DFT results

Compound	Symmetry	Case	Theory	Remark	Result
decomposition of chemisorbed or physisorbed PH2 to surface-bound PH and H on Al/Ni-terminated NiAl(110)	-	-	harmonic transition-state theory on rev-vdW-DF2	this method missed its lab check on barriers	log10 of the forward rate constant in s⁻¹ (200 °C) 11.3; log10 of the forward rate constant in s⁻¹ (300 °C) 11.6; log10 of the forward rate constant in s⁻¹ (400 °C) 11.9; log10 of the backward rate constant in s⁻¹ (300 °C, per site at unit coverages) 6.4
zinc-blende GeSi	F-43m	Na on Si's site	HSE06 hybrid DFT	a charge may not be stable; a further charge may be stable	lowest stable charge -3 e
the reaction MoO2Br2* + H* → MoO2Br* + HBr* on Mo(110) precovered with 5.3 H per nm²	-	1.12 nm² cell	harmonic transition-state theory on r2SCAN+rVV10//rev-vdW-DF2	the same calculation in rev-vdW-DF2 missed its lab check on clean surfaces' barriers; it may split as it lands; no saddle, and the path may rise further; may be too fast, as any rise to the separated fragments isn't counted	log10 of the forward rate constant in s⁻¹ (200 °C, per site at unit coverages) -14.0; log10 of the forward rate constant in s⁻¹ (300 °C, per site at unit coverages) -9.1; log10 of the forward rate constant in s⁻¹ (400 °C, per site at unit coverages) -5.6
SiCl2I* → SiClI* + Cl* on Si-terminated TiSi(210) (b < c < a)	-	-	RPBE//rev-vdW-DF2	-	activation barrier from the adsorbed reactant 0.13 eV
splitting of a free IrCl4 molecule into neutral IrCl3 and Cl fragments	-	-	PBE0-D3(BJ)//ωB97X-D3(BJ)	not checked against measurements	bond dissociation energy at 0 K 2.35 eV
gas-phase dissociative ionization e⁻ + AlBr3(OMe2) → AlBr3⁺ + Me2O + 2 e⁻	-	-	r2SCAN-D4//ωB97X-D3(BJ)	not checked against measurements	thermochemical threshold energy at 0 K 11.54 eV
α-cristobalite SiO2(101) surface with 2.4 OSi(CH3)3 and 2.4 OH groups per nm²	-	surface O atom (bonded to H and Si, and to Al of the adsorbate; 3.4 Å below the adsorbate-free surface's top heavy atom) beside intact adsorbed AlEt3, coverage = 0.61/nm2	r2SCAN ΔSCF on r2SCAN+rVV10 geometries	its lab check passed, but had no case like this; one of several forms of this termination	core-level O 1s binding energy (from the vacuum level of the adsorbate-free surface, calibrated to one measured line) 538.85 eV; core-level O 1s binding-energy shift (relative to the substrate's own line) 1.59 eV; initial-state part of the O 1s shift (relative to the substrate's own line) 1.43 eV; final-state (screening) part of the O 1s shift (relative to the substrate's own line) 0.16 eV
bare Ru(0001) following bromine adsorption, 11.9 × 10¹⁴ cm⁻² Br added	-	0.76 nm² supercell	r2SCAN+rVV10	a rebuilt layer, which a real surface needn't reach; from a provisional projection	mean Br-Ru ICOHP (added Br bonded to 2 Ru, with at least one of those over 0.6 Å above it) -2.48 eV; mean Br-Ru bond order ICOBI (added Br bonded to 2 Ru, with at least one of those over 0.6 Å above it) 0.42
TaF4 + Cl⁺ + 2e⁻ channel in the electron ionization of gas-phase TaF4Cl	-	-	r2SCAN-D4//ωB97X-D3(BJ)	not checked against measurements	thermochemical threshold energy at 0 K 17.42 eV
amorphous TiO2 with 4.1 OH per nm²	-	reaction C6H11O* + H2 → C6H12O + H* at a full inhibitor layer of 3-hexyne (bound by hexyne + H* → C6H11*; 2.7 per nm²), 1.46 nm² cell, gas at 10 Pa	transition-state theory on r2SCAN+rVV10	this method missed its lab check on layers' densities and losses; one patch of a glass that a learned potential made	log10 of the rate constant of desorption of the gaseous product in s⁻¹ (250 °C) 10.5; log10 of the reaction probability per collision (250 °C) -18.3
the gas-phase ion-pair formation e⁻ + SiHF2Br → SiF2Br⁺ + H⁻ + e⁻	-	-	CCSD(T)//ωB97X-D3(BJ)	not checked against measurements	thermochemical threshold energy at 0 K 11.73 eV
reaction 5 Al(CH3CH(CH2)CH3)3(g) + TaF5(g) → Ta(s) + 5 Al(CH3CH(CH2)CH3)2F(g) + 5/2 CH3CH(CH3)CH3(g) + 5/2 CH3C(CH2)CH3(g)	-	-	optB88-vdW//rev-vdW-DF2	this method missed its lab check, putting depositions too far uphill	electronic reaction energy -1.55 eV; reaction free energy with each gas at 1 bar (200 °C) -4.93 eV; reaction free energy with each gas at 1 bar (300 °C) -5.61 eV; reaction free energy with each gas at 1 bar (400 °C) -6.28 eV
β-Si3N4(0001) with 6.0 OH and 6.0 NH per nm²	-	reaction O-H* + Ru(EtCp)2 → O-Ru(EtCp)* + EtCpH (Ru(EtCp)2 = bis(ethylcyclopentadienyl)ruthenium) at a full inhibitor layer of bis(dimethylamino)dimethylsilane (bound by SiMe2(NMe2)2 + H* → SiC4H12N* + C2H7N; 2.0 per nm²), 1.50 nm² cell, gas at 10 Pa	transition-state theory on rev-vdW-DF2//r2SCAN+rVV10	not checked against measurements; from a constrained structure, not a true saddle; the slab has a lower form; with estimated vibrations	Arrhenius activation energy of the reaction from the adsorbed state (250 °C) 4.20 eV; log10 of the rate constant of the reaction from the adsorbed state in s⁻¹ (250 °C) -27.3; log10 of the reaction probability per collision (250 °C) -41.5
bare MgO(100)	-	recoil ejection of O from the surface, kick 25° from the outward normal at a random open azimuth to the O atom, which has 5 O-Mg bonds to the surface and is outermost, 1.41 nm² cell at 0 K	PBEsol on r2SCAN geometries	not checked against measurements	frozen-atom removal energy (to take neutral O far away with every atom frozen) 9.54 eV
H-free amorphous silicon oxycarbide with 9 at.% C (Si42C10O64 model)	-	one N2 molecule	rev-vdW-DF2 on r2SCAN+rVV10 geometries	not checked against measurements; the glass is a bond-switching model; for the intact gas, which may also react with the glass	solution energy at the lowest site (from the free gas, negative if bound, median over 5 cells) -0.29 eV
corundum (Al2O3)	-	H_i–F_O pair, charge 0, C1 symmetry, atom: the defect's H, with 2 Al, 1 F and 1 O as neighbours	r2SCAN meta-GGA	-	on-site force constant (stiffest axis, with all other atoms held) 11.9 eV/Å²; on-site force constant (middle axis, with all other atoms held) 6.61 eV/Å²; on-site force constant (softest axis, with all other atoms held) 3.47 eV/Å²; harmonic zero-point energy with H less that with D 73 meV
a-InGaZnO4 (low density, 5.24 g/cc)	-	O atom (bonded to 2 Ga and 1 Zn; 2.88 Å from the defect) at interstitial H (charge +1; as a hydroxyl; nearest metals Ga at 2.5 Å, Ga at 2.6 Å, Zn at 2.6 Å, In at 2.7 Å and Ga at 2.9 Å)	LAK on r2SCAN geometries	such values missed their lab check; a learned potential made the glass	quadrupole coupling C_Q of ¹⁷O 5.49 MHz
In-Ga-Zn oxide (amorphous, 1:3:2 metal atomic ratio)	-	H that isn't a hydroxyl's at interstitial H (charge 0; with a neutral H atom or a hole on O)	r2SCAN meta-GGA	a learned potential made the glass; such forms are almost never the stable ones; most sites ionize in HSE06	isotropic ¹H hyperfine coupling (mean over 9 sites) 896 MHz; isotropic ¹H hyperfine coupling (lowest of 9 sites) 255 MHz; isotropic ¹H hyperfine coupling (highest of 9 sites) 1226 MHz; scatter (1σ) of the isotropic ¹H hyperfine coupling (over 9 sites) 289 MHz
As2Se3	C2/m	C_Se center, Wyckoff position 4i, 3-fold coordinated by As, average bond length 2.64 Å	r2SCAN+rVV10	-	distance from the C atom to its nearest neighbour, As (charge 0) 2.00 Å; displacement of the C atom from the lattice site (charge 0) 1.49 Å; distance from the C atom to its nearest neighbour, As (charge -2) 1.84 Å; displacement of the C atom from the lattice site (charge -2) 0.66 Å; distance from the C atom to its nearest neighbour, As (charge -4) 1.99 Å; displacement of the C atom from the lattice site (charge -4) 0.75 Å
gas-phase dissociative electron attachment e⁻ + MoO(Me-amd) → MoO⁻ + Me-amd	-	Me-amd: N,N'-dimethylacetamidinato	r2SCAN-D4//ωB97X-D3(BJ)	not checked against measurements; a ground state's spin is unsure	thermochemical threshold energy at 0 K 3.50 eV
OSG (SiCOH) with two methyl groups per three Si atoms (modeled as Si27C18O45H54)	-	reaction Si-CH3 + H2O → Si-OH + CH4 of one molecule with one Si-CH3 bond, for one representative 1.84 Å Si–C bond, attacked Si coordinated by 3 O and 1 C, leaving C by 3 H and 1 Si, at 109°, 110° and 113° to the breaking bond	rev-vdW-DF2 on r2SCAN+rVV10 geometries	the same calculation in r2SCAN+rVV10 missed its lab check on reaction energies; the glass is a bond-switching model	reaction energy (from the free gas and the empty glass, with the by-product removed to the gas, negative if favourable) -1.05 eV
otherwise H-saturated Si(001)(2×1) containing rebonded SB steps	-	reaction Si2H5* + H* → SiH2* + SiH4(g) (elimination from an adsorbed fragment; the group's SiH3 leaves with the other site's H) at two neighbouring rebonded atoms at a step's foot (Si-Si2H5 and Si-H), 4.73 nm² supercell	transition-state theory on HSE06-D3(BJ)//r2SCAN+rVV10	not checked against measurements	log10 of the rate constant of crossing the barrier in s⁻¹ (400 °C) -7.4; log10 of the rate constant of crossing the barrier in s⁻¹ (600 °C) -3.0; log10 of the rate constant of crossing the barrier in s⁻¹ (800 °C) -0.2; log10 of the rate constant of crossing the barrier in s⁻¹ (1000 °C) 1.6
a-In-Ga-O (cation ratio In:Ga = 2:1)	-	O atom (bonded to 3 In; 2.61 Å from the defect) at an O vacancy holding two H (charge 0; as two H on metals; the missing O was bonded to 3 In and 1 Ga; nearest metals Ga at 1.9 Å, In at 2.2 Å, In at 2.3 Å, In at 2.5 Å and In at 3.4 Å)	r2SCAN meta-GGA	not checked against measurements; a learned potential made the glass; with the core hole its sign may differ	initial-state O 1s binding-energy shift (relative to its element's mean in the defect-free film) 0.26 eV; initial-state O 1s binding-energy shift (relative to the same atom without the defect) 0.14 eV
O2 on 4H-SiC(0001) terminated by one H atom per surface Si atom	-	intact molecule, surface coverage 1.02 nm^-2	ωB97M-V//r2SCAN+rVV10	not checked against measurements; at best metastable, as a reacted form is lower in r2SCAN+rVV10	adsorption energy (negative if bound) -0.09 eV
zircon (ZrSiO4)	-	F_i migration, path: the lowest for long-range travel along one line, charge -1	DFT (PBEsol)	a rival form or path lies close; not checked against measurements	lowest principal value of the saddle's elastic dipole less the ground state's orientation average (positive if it expands the crystal) -3.7 eV; middle principal value of the saddle's elastic dipole less the ground state's orientation average (positive if it expands the crystal) 0.8 eV; highest principal value of the saddle's elastic dipole less the ground state's orientation average (positive if it expands the crystal) 3.4 eV
interstitial Zn impurity in hydrogenated silicon carbonitride dielectric (amorphous SiCN:H, [H] = 21 at.%)	-	charge state q = 0, lowest-energy site per supercell, averaged over supercells	PBEsol on r2SCAN geometries	not checked against measurements; the glass is a bond-switching model; the guest binds to a flaw of the glass in some cells	solution energy (against bulk Zn) 0.02 eV; solution energy (against a free Zn atom) -1.56 eV
Sr-Al compound Sr5Al9	R-3m	r2SCAN-optimized geometry	PBEsol + Boltzmann transport with a constant relaxation time	the same calculation in r2SCAN missed its lab check on Hall coefficients for a constant mean free path; so anisotropic that a polycrystal's value can lie far from the mean	ordinary weak-field Hall coefficient at 295 K (negative if electron-like) (field along a) 3.71 ×10⁻¹⁰ m³/C; ordinary weak-field Hall coefficient at 295 K (negative if electron-like) (field along c) 5.33 ×10⁻¹⁰ m³/C; ordinary weak-field Hall coefficient at 295 K (negative if electron-like) (averaged over directions) 4.25 ×10⁻¹⁰ m³/C
monoclinic HfO2	P21/c	Si on Hf's site next to a vacancy of O, charge -1, spin 1/2, on the O site with 3 Hf at a mean 2.08 Å, about C1 symmetry, nucleus: O with 1 Si at 1.74 Å and 2 Hf at 2.09 to 2.13 Å, 1.74 Å from the atom with the most spin	PBEsol on HSE06 geometries	the sign means little, as η is near 1	quadrupole coupling eQVzz/h of ¹⁷O -2.41 MHz
gas-phase reaction AlH2(NEtMe) → AlH2(NHMe) + C2H4	-	-	CCSD(T)//PBE0-D3(BJ)	not checked against measurements	activation enthalpy at 298 K (one step) 312.8 kJ/mol
gaseous Ta(OH)	-	name: hydroxotantalum	binary-encounter-Bethe (BEB) theory on Hartree-Fock orbitals with an ωB97M-V threshold	not checked against measurements; Hartree-Fock's electronic state may differ from DFT's	total electron-impact ionization cross section at 50 eV 7.70 Å²; total electron-impact ionization cross section at 70 eV 7.71 Å²; total electron-impact ionization cross section at 100 eV 7.26 Å²; total electron-impact ionization cross section at 200 eV 5.63 Å²; total electron-impact ionization cross section at 500 eV 3.29 Å²; total electron-impact ionization cross section at 1000 eV 2.00 Å²
Ba-substituted perovskite SrTiO3 (4 Ba on Sr sites per 8 formula units)	-	one quasi-random cell, (001) film at +2% biaxial strain, space group Ama2	r2SCAN+rVV10	not checked against measurements; for one orientation of the dopants	effective coordination number of Ba 11.8; largest displacement of Ba from its ideal site 0.12 Å; mean bond length of Ti 1.940 Å; shortest bond of Ti 1.848 Å; effective coordination number of Ti 5.2; largest displacement of Ti from its ideal site 0.23 Å
e + PbBr → Pb+ + Br- + e (ion-pair production, gas phase)	-	-	PBE0-D3(BJ)//ωB97X-D3(BJ)	not checked against measurements	thermochemical threshold energy at 0 K 6.65 eV